First-principles data

gas-phase reaction Ir(EtCp)(C2H4)2 + NH3 → Ir(NH2)(C2H4)2 + EtCpH by PBE0-D3(BJ) (remark: not checked against measurements) => ΔH_rxn at 298 K 222.0 kJ/mol, ΔS_rxn at 298 K and 1 bar 45 J/(mol K)